{"compound": "amorphous indium gallium zinc oxide with an atomic ratio of In:Ga:Zn = 1:2:1", "system": "O atom (neighbours Ga at 1.82 Å (which has 4 O), Ga at 1.86 Å (4 O), In at 2.42 Å (5 O); 2.65 Å from the defect) at an O vacancy holding one H (charge -1; as H on metal; the missing O was bonded to 2 In, 1 Ga and 1 Zn; nearest metals Zn at 1.9 Å, In at 2.3 Å, In at 2.3 Å, Ga at 2.5 Å and In at 3.4 Å)", "method": "r²SCAN", "remark": "such values missed their lab check; a learned potential made the glass; it may ionize in a larger cell; metals trap two of the electrons, and in HSE06 such forms are almost never as stable as charge +1", "quadrupole coupling C_Q of ¹⁷O [MHz]": 5.44, "field-gradient asymmetry η": 0.54}
{"compound": "amorphous HfO2 with 6.7 OH per nm²", "system": "Si atom (bonded to C and 3 Cl, and to O of the surface) of intact adsorbed SiMeCl3, coverage 0.84 per nm²", "method": "PBEsol ΔSCF on r2SCAN+rVV10 geometries", "remark": "its lab check passed, but had no case like this; one small patch, and a learned potential made the glass; at best metastable, as a reacted form is lower; a bond of the surface opens", "core-level Si 2p3/2 binding energy (from the vacuum level of the adsorbate-free surface, calibrated to one measured line) [eV]": 107.00}
{"compound": "clean rutile-TiO2(110) slab", "system": "surface Ti atom (bonded to 5 O, and to O of the adsorbate; 1.2 Å below the adsorbate-free surface's top heavy atom; one of 2 alike) beside reacted acetylacetone (enol) (split into C5H7O2 (on Ti) and H (on O)), adsorbed at an areal density of 0.87/nm²", "method": "r2SCAN on r2SCAN+rVV10 geometries", "remark": "other products may be lower; less sure, as electrons probably drifted into a level that the hole pulls down", "Bader charge of Ti (with the core hole, counting its charge) [e]": 2.12}
{"compound": "fluorinated alpha-Al2O3(0001), 15.3 F/nm²", "system": "reaction Al(CF3COO)3* → Al vacancy + Al(CF3COO)3(g) at a top Al atom (originally bonded to 3 O and 3 F), 1.37 nm² slab cell", "method": "RPBE//r2SCAN+rVV10", "remark": "not checked against measurements", "desorption energy of the etch product [eV]": -0.35}
{"compound": "amorphous indium gallium zinc oxide with an atomic ratio of In:Ga:Zn = 1:4:1", "system": "Ga atom (bonded to 5 O; 3.64 Å from the defect) (the higher in coupling of 2 such) at interstitial H (charge +1; as a hydroxyl; nearest metals Ga at 2.4 Å, Ga at 2.4 Å, Ga at 2.8 Å, Zn at 2.9 Å and Ga at 3.0 Å)", "method": "HSE06 on r2SCAN geometries", "remark": "such values missed their lab check; a learned potential made the glass", "quadrupole coupling C_Q of ⁷¹Ga [MHz]": -7.8}
{"compound": "CdTe", "space_group": "F-43m", "system": "strained along the (110) plane normal, no lateral cell relaxation", "method": "GGA-PBEsol", "remark": "not checked against measurements; in r2SCAN an instability sets in before the peak", "ideal strength in uniaxial strain (first peak of the true stress) [GPa]": 7.17, "engineering tensile strain at the peak stress [%]": 21}
{"compound": "amorphous indium gallium zinc oxide with an atomic ratio of In:Ga:Zn = 1:3:6", "system": "Zn atom (bonded to 4 O at 1.90 to 2.06 Å), sample 7, generated by quenching, no defect introduced", "method": "r²SCAN", "remark": "such values missed their lab check; a learned potential made the glass", "quadrupole coupling C_Q of ⁶⁷Zn [MHz]": 25.0, "field-gradient asymmetry η": 0.70}
{"compound": "Ge monovacancy near the interface between HfO2 and Ge(001)", "system": "0.5 Å into the Ge from interface 1, the upper (001) face of Ge against HfO2, at a site bonded to 2 Ge + 2 O", "method": "r²SCAN", "remark": "one site in one model; includes a wider rearrangement of the stack; not converged with the cell's size; the same calculation in HSE06 missed its lab check", "effective correlation energy U (charge -1) [eV]": 0.91, "effective correlation energy U (charge -2) [eV]": -0.53, "effective correlation energy U (charge -3) [eV]": 0.23}
{"compound": "insertion Pt(CH3)2(CO)2(g) + SiF2(g) → Pt(SiF2CH3)(CH3)(CO)2(g)", "method": "ωB97M-V//ωB97X-D3(BJ)", "remark": "this method missed its lab check on transition metals' reaction enthalpies", "reaction enthalpy at 298 K [kJ/mol]": -235.0, "Gibbs energy of reaction at 100 °C and 1 bar [kJ/mol]": -170.9, "Gibbs energy of reaction at 200 °C and 1 bar [kJ/mol]": -153.5, "Gibbs energy of reaction at 300 °C and 1 bar [kJ/mol]": -136.2, "Gibbs energy of reaction at 400 °C and 1 bar [kJ/mol]": -119.1}
{"compound": "bixbyite In2O3", "space_group": "Ia-3", "system": "silicon substituting for indium next to aluminum substituting for indium, minimum-energy configuration at every charge state", "method": "DD-r2SCAN", "remark": "not checked against measurements", "lowest principal value of the elastic dipole (positive if it expands the crystal) (charge +1, Fermi level at the valence band top) [eV]": -26.5, "middle principal value of the elastic dipole (positive if it expands the crystal) (charge +1, Fermi level at the valence band top) [eV]": -22.8, "highest principal value of the elastic dipole (positive if it expands the crystal) (charge +1, Fermi level at the valence band top) [eV]": -12.2}
{"compound": "NZr", "space_group": "Fm-3m", "system": "free-standing (111) slab, 3.04 nm thick,, 23-layer slab, Zr-terminated on both sides", "method": "r²SCAN", "remark": "magnetic here, unlike the bulk, perhaps spuriously; functionals differ widely on its moments", "density of states at the Fermi level [states/(eV atom)]": 0.380}
{"compound": "hydrogen-terminated germanium (111) with one Ge-H bond per top-layer atom", "system": "etch step (*Ge)SiCl3 + H2O(g) → *GeH + SiCl3(OH)(g) (H2O breaking the last Si-Ge back bond), A_cell = 1.25 nm²", "method": "HSE06-D3(BJ)//r2SCAN+rVV10", "remark": "its k-points omit Γ, so the gap may be too wide", "calculated gap of the thin slab with its surface states (before the step) [eV]": 1.82, "highest occupied level of the slab (before the step, relative to vacuum) [eV]": -5.17, "lowest unoccupied level of the slab (before the step, relative to vacuum) [eV]": -3.34, "calculated gap of the thin slab with its surface states (at the transition state) [eV]": 1.80, "calculated gap of the thin slab with its surface states (after the step, with any gaseous product gone) [eV]": 1.82, "highest occupied level of the slab (after the step, with any gaseous product gone, relative to vacuum) [eV]": -4.87}
{"compound": "tetragonal (P42/nmc) Hf0.5Zr0.5O2 with La on 6.25% of the cation sites and P on 6.25% of the cation sites", "system": "stress-free, one quasi-random Hf14Zr14La2P2O64 cell", "method": "GGA-PBEsol", "remark": "not checked against measurements; the tetragonal cell is distorted, and is tetragonal only on average", "calculated band gap (counting any defect levels) [eV]": 4.02}
{"compound": "sphalerite TeZn", "system": "beryllium substituting for zinc", "method": "r2SCAN+rVV10 with HSE06 band edges", "only stable charge [e]": 0.00}
{"compound": "hexagonal GeO2", "system": "yttrium substituting for germanium next to silicon substituting for germanium, charge 0, spin 1/2, about C1 symmetry, nucleus: Y with 6 O at 2.04 to 3.06 Å, part of the defect, 2.48 Å from the atom with the most spin", "method": "HSE", "remark": "a lower, rearranged state exists; the isotropic part lacks core polarization", "isotropic ⁸⁹Y hyperfine coupling a [MHz]": 4.88, "axial ⁸⁹Y hyperfine coupling b (A∥ = a + 2b) [MHz]": 0.06}
{"compound": "stibnite (S3Sb2)", "system": "sodium substituting for antimony, substitutional on Wyckoff letter c (multiplicity 4), sulfur coordination number 6, mean neighbour distance 2.84 Å", "method": "HSE", "transition level above valence band (+2/0) [eV]": 0.34, "transition level below conduction band (+2/0) [eV]": 1.50}
{"compound": "the gas-phase dissociation TeMe(OSiMe3) → TeMe + OSiMe3", "method": "ωB97M-V//ωB97X-D3(BJ)", "remark": "not checked against measurements", "bond dissociation energy at 0 K [eV]": 2.72}
{"compound": "inward diffusion of H at the Al-terminated Al3Ti(110) surface", "system": "the most weakly bound atom of an adsorbed layer of 10.0 H atoms/nm² (7 per cell), with the others left on the surface, from its most stable site up to 2.15 Å deep to that 2.15 to 5 Å deep, no tunneling", "method": "BEEF-vdW + harmonic transition-state theory on rescaled rev-vdW-DF2 geometries and vibrations", "remark": "not checked against measurements", "log10 of the rate constant in s⁻¹ (200 °C)": 2.7, "log10 of the rate constant in s⁻¹ (300 °C)": 4.6, "log10 of the rate constant in s⁻¹ (400 °C)": 5.8}
{"compound": "2H-AlN", "system": "aluminum-site vacancy next to zinc substituting for aluminum, total magnetization (μB): 2 for q = -2, 1 for q = -3, metastable minimum for q = -3", "method": "DD-r2SCAN", "remark": "the pair isn't bound at some charges; such values missed their lab check", "emission width at 0 K (electron capture at charge -2) [eV]": 0.59, "emission width at 0 K (hole capture at charge -3) [eV]": 0.55}
{"compound": "cubic O3Y2", "system": "oxygen-site vacancy next to silicon substituting for yttrium, charge +1, C1 symmetry, local vibrational mode: the highest of 3", "method": "r²SCAN", "remark": "its lab check passed, but had no case like this", "isotope shift of the harmonic wavenumber (³⁰Si in place of ²⁸Si at the defect's Si) [cm-1]": -6.5}
{"compound": "Si/Ag(110) (single adatom)", "method": "r2SCAN+rVV10", "remark": "this method missed its lab check on barriers", "hopping diffusion barrier in the easiest direction [eV]": 0.297, "hopping diffusion barrier in the second easiest direction [eV]": 1.297, "barrier for exchange with a surface atom [eV]": 0.284}
{"compound": "the third transition state in the aqueous cleavage of the Si-Si bond of Si(OH)3-SiH2F (a cluster model of silicon) by water", "system": "3 further explicit waters, in pure water, associative path; at this point: 3 H transfers", "method": "B3LYP-D4/C-PCM", "Si-Si distance (bond to the leaving group) [Å]": 4.131, "magnitude of the imaginary frequency [cm-1]": 882}
{"compound": "bare Cu(111)", "system": "Cl atom (bonded to 3 Cu of the surface) of reacted WO2Cl2 (split into ClO2W (on Cu) and Cl (on Cu)), coverage 1.14 per nm²", "method": "r2SCAN+rVV10", "remark": "other products may be lower", "shortest bond length Cl-Cu (to the surface) [Å]": 2.33, "longest bond length Cl-Cu (to the surface) [Å]": 2.39, "height above the adsorbate-free surface's top heavy atom [Å]": 1.9}
{"compound": "wurtzite OZn", "space_group": "P63mc", "system": "chromium substituting for zinc, defect conc. 1E20/cm3, q = +1, 3 unpaired e⁻, excl. free-carrier scattering", "method": "HSE06 (partly with r2SCAN force constants) + T-matrix and Boltzmann transport", "remark": "the same calculation in r2SCAN missed its lab check on dopants that give free carriers; the defect's scattering is probably a little low; leaves out scattering by the defect's spin or reorientation", "lattice thermal conductivity at 300 K (perpendicular to c) [W/(m K)]": 36.5, "lattice thermal conductivity at 300 K (along c) [W/(m K)]": 40.2}
{"compound": "hexagonal BN", "system": "boron antisite on the nitrogen site next to aluminum substituting for boron, experimental lattice constants, q = 0", "method": "r²SCAN", "remark": "such values missed their lab check, which had only other elements", "initial-state B 1s binding-energy shift from the perfect crystal (one atom 1.0 Å from the defect's centre) [eV]": -1.87, "initial-state B 1s binding-energy shift from the perfect crystal (one atom 1.9 Å from the defect's centre, the lower in value of 2 sorts there) [eV]": -1.15, "initial-state B 1s binding-energy shift from the perfect crystal (one atom 1.9 Å from the defect's centre, the higher in value of 2 sorts there) [eV]": -1.05, "initial-state B 1s binding-energy shift from the perfect crystal (mean over 2 atoms 2.8 Å from the defect's centre) [eV]": -0.46, "initial-state B 1s binding-energy shift from the perfect crystal (one atom 3.1 Å from the defect's centre) [eV]": 0.83, "initial-state B 1s binding-energy shift from the perfect crystal (one atom 3.4 Å from the defect's centre) [eV]": 0.04}
{"compound": "amorphous In-Ga oxide (In:Ga = 3:1)", "system": "In atom (bonded to 5 O; 3.93 Å from the defect) at two interstitial H from a split H2 (charge 0; as one H on metal and a hydroxyl; the metals nearest to either H are In at 1.9 Å, In at 2.4 Å, Ga at 2.4 Å, In at 2.5 Å and In at 2.9 Å)", "method": "r²SCAN", "remark": "such values missed their lab check, which had only other elements; a learned potential made the glass", "quadrupole coupling C_Q of ¹¹⁵In [MHz]": 299, "field-gradient asymmetry η": 0.35}
{"compound": "MoF6 on Si-precovered (8.9 nm⁻²), Si-terminated Mo3Si(110)", "system": "slab cell with a surface area of 1.35 nm²", "method": "rev-vdW-DF2", "shortest bond from adsorbate F to surface Si [Å]": 1.71, "longest Mo-F bond length within the adsorbate [Å]": 2.33}
{"compound": "MoSi2", "space_group": "I4/mmm", "system": "molybdenum antisite on the silicon site", "method": "r2SCAN + dilute-defect thermodynamics with r2SCAN vibrations", "remark": "not checked against measurements; may not be converged with the cell's size", "log10 of the equilibrium concentration per lattice site at 400 °C (stoichiometric crystal)": -35.3, "log10 of the equilibrium concentration per lattice site at 400 °C (0.2 at.% excess Mo)": -2.7, "log10 of the equilibrium concentration per lattice site at 400 °C (0.2 at.% excess Si)": -57.4}
{"compound": "pre-reaction complex for the gas-phase abstraction reaction Ga(CH3)3 + F → Ga(CH2)(CH3)2 + HF", "system": "multiplicity = 2", "method": "ωB97M-V//ωB97X-D3(BJ)", "remark": "not checked against measurements", "enthalpy at 298 K relative to the separated reactants [kJ/mol]": -271.0}
{"compound": "the aqueous cleavage of the Si-Ge bond of Si(GeH3)(OH)F-GeH3 (a cluster model of SiGe) by HF", "system": "3 further explicit waters, etchant at 1 mol/L, associative path", "method": "ωB97M-V/SMD//B3LYP-D4", "remark": "this method missed its lab check; the change with temperature is unreliable; ωB97M-V's barriers for Ge and SiGe are far above those from measured etch rates", "Gibbs energy barrier at 80 °C (largest rise from the reactants or any minimum reached first) [kJ/mol]": 66.2, "log10 of the Eyring rate per bond in s⁻¹ (80 °C, 1 mol/L of etchant)": 3.1}
{"compound": "RuO2(100)(O-terminated)/Hf0.5Zr0.5O2(001)/RuO2(100)(O-terminated) supercell in short circuit, with Hf0.5Zr0.5O2 in the monoclinic P21/c phase", "system": "8 cation planes thick, ordered alloy, clamped to the polar phase's lattice, twofold axis a along the polar phase's long axis, rutile RuO2 strained to fit the film, abrupt single-domain model", "method": "RPBE on r2SCAN+rVV10 geometries", "remark": "not checked against measurements", "out-of-plane electric field in the film (magnitude) [MV/cm]": 0.0}
{"compound": "monoclinic O2Zr", "system": "germanium substituting for zirconium next to carbon substituting for oxygen, charge -1, spin 1/2, on the O site with 4 Zr at a mean 2.21 Å, about C1 symmetry, nucleus: O with 3 Zr at 2.04 to 2.15 Å, 2.71 Å from the atom with the most spin", "method": "r2SCAN on HSE06 geometries", "remark": "this charge is never the stable one; in a test radical the isotropic part was over 25% off the all-electron value", "isotropic ¹⁷O hyperfine coupling a [MHz]": -8.96, "axial ¹⁷O hyperfine coupling b (A∥ = a + 2b) [MHz]": -2.94}